## amorphous HfO₂ with 6.7 × 10¹⁴ F atoms/cm², tetrakis(ethylmethylamido)hafnium adsorbed, 1.19 nm² cell
r2SCAN+rVV10 results
remark: crowded by its periodic images; one patch of a glass that a learned potential made; the slab has a lower form
shortest adsorbate–surface Hf–F distance (Hf of the adsorbate, F of the surface): 2.26 Å
shortest adsorbate–surface N–Hf distance (N of the adsorbate, Hf of the surface): 2.37 Å
maximum fractional increase in the molecule's Hf-N bond length upon adsorption: 10 %
net charge of the adsorbed molecule by Bader charge analysis: 0.19 e